First-principles data

[HSEsol] Hf2SnSe6, neutral Se vacancy in a sheet, 36-atom cell: calculated largest Eg near the Fermi energy = 1.042 eV, calculated HOMO-LUMO energy gap ΔEHL = 1.042 eV
[LDA] LaCN2F [Cmcm, #63], point defect Ti_La, 1 in 6 (remark: doubtful): calculated largest Eg near the Fermi energy = 1.851 eV